{"compound": "titanium", "space_group": "P6_3/mmc", "system": "free-standing 0.93 nm thick (0001) film, 4-layer slab at 300 K, current in the [11-20] direction", "method": "DFT-r2SCAN", "remark": "not checked against measurements; the relaxation wasn't fully converged; magnetic here, unlike the bulk, perhaps spuriously; functionals differ widely on its moments; very sensitive to the Fermi level", "G_ball/W (ΔEF = -0.2 eV) [G₀/nm]": 5.39, "G_ball/W (ΔEF = -0.1 eV) [G₀/nm]": 4.94, "G_ball/W (ΔEF = +0.1 eV) [G₀/nm]": 9.34, "G_ball/W (ΔEF = +0.2 eV) [G₀/nm]": 12.2}